{"compound": "GaN(0001), with three Cl for every four top Ga atoms", "system": "recoil ejection of GaCl from the surface, kick along the outward normal to the group GaCl as a whole with ligands that it shared with its neighbours, which has 3 Ga-N, 1 Ga-Cl and 1 Cl-Ga bonds to the surface and whose Ga lies 2.12 Å below the highest atom, 1.05 nm² cell at 0 K", "method": "r2SCAN molecular dynamics", "remark": "not checked against measurements", "residual outward E_trans of escaped GaCl3 (est., E_recoil = 9.278 eV) [eV]": 0.69, "residual outward E_trans of escaped GaCl3 (est., E_recoil = 10.41 eV) [eV]": 1.04, "residual outward E_trans of escaped GaCl3 (est., E_recoil = 10.98 eV) [eV]": 1.24}